Calculated properties

Formula, Space group, System, Method, Remark, Result
SrCaBi6, P4/mmm, "La_Sr, sublattice concentration 1/4", PET-OMAD-S (machine-learned potential), -, energy of substitution 0.07 eV
CrRh2Te4, C2/m, "(001) surface, 11.8 Å film", r2SCAN meta-GGA, doubtful: it includes the strain energy of another functional's geometry, surface formation energy 1.08 J m⁻²
Hf4C2AsTe, P-6m2, "Zr substituting for Hf (site 1 of 2), 1 in 16", r2SCAN meta-GGA, -, "lattice constant a 3.475 Å; c lattice constant 12.77 Å; ⟨d_NN⟩ (dopant site, 3-fold coordination) 2.366 Å; change in average atomic volume 0.258 %"
D03 Fe3Ga, -, "Sc_Ga, doped with 25% scandium", DFT-LDA, -, density of states within about 0.4 eV of the Fermi energy 1.032 states/eV per atom; electron spin polarization in an energy window around E_F -15.33 %; total spin magnetic moment of the cell 22.84 Bohr magnetons; highest spin magnetic moment among all atomic sites 2.358 Bohr magnetons
CaPd2In7, I4/mmm, "(100) surface, 6.9 Å film", rev-vdW-DF2, doubtful: it includes the strain energy of another functional's geometry, surface formation energy 0.81 J m⁻²
NaSrRhF6, P312, "La_Sr, doped with 25% lanthanum", r2SCAN meta-GGA, -, total spin magnetic moment of the cell 1 Bohr magnetons; highest spin magnetic moment among all atomic sites 0.389 Bohr magnetons
Y2ZnGa3, P3m1, -, PET-MAD-S 1.6 (machine-learned potential), -, Hill shear modulus 46.54 GPa; aggregate Young's modulus Y (VRH) 114.3 GPa; elastic stiffness constant C11 151.2 GPa; elastic stiffness constant C12 34.33 GPa; elastic stiffness constant C13 54.98 GPa; elastic stiffness constant C33 72.10 GPa
Ti6NiAg3Al2, I4mm, -, HSEsol, -, density of states within about 0.4 eV of the Fermi energy 0.810 states/eV per atom
BaPt2As(110) surface, I-42d, 5.5 Å thick layer, MS-B86bl, -, E_vac − E_F 3.72 eV
RuIr2Co2, -, "film, in (0001) orientation,, slab thickness of about 10 Å, indexed in the ordered cell, Ir atoms nearest the surface replaced with Ag", r2SCAN meta-GGA, -, total magnetic moment per atom 0.83 μB/atom
CrFeIr2, Pmm2, "neutral V_Cr, calculated in a cell of 32 atoms", r2SCAN meta-GGA, "doubtful: the cells may be in different spin or electronic states, so their differences needn't come from the stated change", density of states within about 0.4 eV of the Fermi energy 0.887 states/eV per atom
AsTe2(10-11) surface, P-3m1, 15.0 Å thick layer, GGA-PBEsol, -, E_vac − E_F 4.57 eV